DFT results

Within DFT (LDA), Co1 Cu4 Nb1 (F-43m) is found to have a calculated band gap of 0.00 eV.